{"formula": "Li-Pd-Be-Al compound Li₃Pd₄Be₁₆Al", "sg": "P4̄3m, #215", "xc": "phonons alone in PBEsol, at 300 K", "mean free path of electrons at 300 K [nm]": 14.8}
{"formula": "AcNiGe2Si", "sg": "I4mm", "xc": "phonons alone in PBEsol, at 300 K", "mean free path of electrons at 300 K [nm]": 16.8}